Calculated properties

compound, space group, case, functional, remark, calculated band gap [eV], expt.
monoclinic Ba2Bi2O2Te3, No. 12, -, HLE16, -, 1.66, -
alpha-sodium azide, -, -, HSE06, -, 5.40, -
orthorhombic MgAgAl, No. 74, -, HSE06, -, 0.00, -
tetragonal FrCs4HBr4, No. 87, -, HSE06, -, 3.79, -
rhombohedral LiNbS3, No. 161, -, r²SCAN0, -, 2.30, -
tetragonal CsPbCl3 (cesium lead chloride), No. 140, on the lattice of CsPbBr3, DD-r²SCANH, -, 4.41, -
tetragonal SrYPb4, No. 119, -, optB88-vdW, doubtful: it relaxed to a cell whose proportions differ from the given one's by over 8%, 0.00, -
AuCuGaAl, Cmme, -, r2SCAN, -, 0.00, -
orthorhombic Cs2PbO3, No. 36, -, HSE06, -, 2.94, -
chalcopyrite CuAlSe2, I-42d, +2% biaxial strain in the (100) plane, r²SCAN+D3(BJ), -, 1.42, "unstrained CuAlSe2 (I-42d): band gap = 2.72 eV (298 K, direct)"
trigonal RbLiZnO2, No. 156, -, LDA, -, 1.63, -
W3VCN, Imm2, "+3% biaxial strain in the (010) plane, other dimensions held", HSE12s, -, 0.00, -
Fe6SnGe, P4/mmm, on the lattice of Fe6AlGe, LDA, -, 0.00, -
orthorhombic ordered Mg0.75Zn0.25O, No. 47, -2% uniaxial strain along [010], HSE06, -, 4.85, -
hexagonal ScTiN, No. 187, on the lattice of ScZrN, HISS+SOC, -, 0.00, -
tetragonal Cs2KOCl, No. 123, -, vdW-DF3-opt1, -, 0.40, -
trigonal CsLiCdF6, No. 149, -, r2SCAN, -, 0.00, -
Ba2Rh, P-3m1, -, PBEsol, -, 0.00, -
tetragonal Ga5N2As3, No. 119, -, r²SCAN+D3(BJ)-ATM, -, 0.45, -
trigonal BeZn2Se2Te, No. 156, -, HSE06, -, 2.32, -
tetragonal ZnInGaTe4, No. 82, -, GW (G0W0@r²SCAN), -, 2.02, -
cubic InB3N4, No. 215, "+2% biaxial strain in the (111) plane, other dimensions held", LDA, -, 3.24, -
rhombohedral ordered Mg0.5Cd0.5O, No. 160, -, vdW-DF3-opt2, -, 0.76, -
trigonal ordered Hf0.75Ti0.25Se1.25Te0.75, No. 156, at 4 GPa, rVV10, -, 0.00, -
tetragonal ordered In0.25Ga0.5Al0.25As, No. 111, -, PBEsol, -, 0.43, -
La3AuGa2, P4/mmm, -0.75% biaxial strain in the (001) plane, optPBE-vdW, -, 0.00, -
monoclinic TaRh, No. 11, -, HSE06, -, 0.00, "TaRh (phase not stated): band gap = 0 eV (a metal, no gap)"
hexagonal Na3Ba3P2Sb, No. 189, -, DD-RSH-CAM, -, 1.72, -
CsTaTeO6, P312, -, HSE06, -, 3.80, -
Ba2SrMg, P4/mmm, -, WC, -, 0.00, -
AgSnSb, P3m1, -, HSE06, -, 0.00, -
monoclinic ordered AlSi0.25Ge0.75P, No. 8, -, rMS-RPBEl, doubtful: the cell isn't fully relaxed, 0.92, -